Simulation summary

* free-standing (100) slab of cubic (Fm-3m) ZrO2 with 5 cation layers, pristine surface, fixed symmetry: one-shot HSE06 on r²SCAN+rVV10 orbitals and geometries (remark: not checked against measurements; keeps its phase only while its symmetry is held; the k-mesh can miss a band edge) electron affinity (from the bulk band edge, mean of both faces) 3.56 eV
* isolated slab with 6 metal-atom layers built from bulk P21/c HfO2 in the (100) orientation, adsorbate-free (2 × 1) surface unit cell: HSE06 on r²SCAN+rVV10 geometries (remark: not checked against measurements; the k-mesh can miss a band edge) electron affinity (from the bulk band edge, mean of both faces) 3.02 eV
* a free-standing (111) film of 3 cation layers cut from polar orthorhombic (Pca21) Hf0.5Zr0.5O2, polar axis c, Hf and Zr in alternate planes, with 4 × (O replaced by 2 F) on each face per 45 Å² cell: HSE06 on r²SCAN+rVV10 geometries (remark: not checked against measurements; it may have no barrier to the lower form; only metastable; the k-mesh can miss a band edge) electron affinity (from the bulk band edge, polarization's positive face) 4.35 eV, electron affinity (from the bulk band edge, polarization's negative face) 4.17 eV
* a free-standing (11-20) film of 6 cation layers cut from α (corundum, R-3c) Al2O3, indexed on a 4.8 × 4.8 × 13.0 Å cell, with 5 H2O taken up on each face per 36 Å² cell: one-shot HSE06 on r²SCAN+rVV10 orbitals and geometries (remark: not checked against measurements; some molecules are loosely bound and turn easily; sensitive to the arrangement of H; the k-mesh can miss a band edge) electron affinity (from the bulk band edge, mean of both faces) -0.01 eV
* free-standing (100) film of 4 cation layers cut from body-centred tetragonal (P42/mnm) AlN, orientation given in the axes of a 5.3 × 5.3 × 3.1 Å cell, both faces clean: r²SCAN+rVV10 (remark: not checked against measurements; the k-mesh can miss a band edge) electron affinity (from the bulk band edge, mean of both faces) 1.67 eV
* 10-cation-layer free-standing (11-20) slab of hexagonal wurtzite GaN (P63mc), each surface carrying 4 added H2O per 29 Å²: r²SCAN+rVV10 (remark: not checked against measurements; some molecules are loosely bound and turn easily; sensitive to the arrangement of H; the k-mesh can miss a band edge) electron affinity (from the bulk band edge, mean of both faces) 3.17 eV
* freestanding anatase (I41/amd) TiO2 (110) slab with 13 cation layers, bare surfaces: r²SCAN+rVV10 (remark: not checked against measurements; the k-mesh can miss a band edge) electron affinity (from the bulk band edge, mean of both faces) 4.78 eV